First-principles data

At the DFT (r2SCAN) level, the nickel-containing Σ = 7 (321)[-111] symmetrical tilt boundary in body-centred cubic Mo (sitting substitutionally on Mo positions, solute excess counted as 1.08 solute atoms per nm²) shows a shortest Ni–Mo interatomic distance of 2.46 angstrom, a Bader charge of the Ni solute of -0.66 e and a Δδn (normal expansion, relative to clean GB) of -0.09 angstrom.